Simulation summary

With HSE06 hybrid DFT, we obtain for Ti2NiOsSb2 (I-42d, tetragonal) a computed direct gap Eg^dir of 1.00 eV, a computed band gap in the presence of spin-orbit coupling of 0.79 eV and a computed smallest same-k valence-to-conduction gap with SOC of 0.94 eV. With r2SCAN+rVV10, we obtain for C14H10N2O2 (P-1, triclinic) a Bader volume averaged over C sites of 9.3 Å^3, a Bader volume averaged over H sites of 6.2 Å^3, a Bader volume averaged over O sites of 16.7 Å^3 and a Bader volume averaged over N sites of 15.9 Å^3.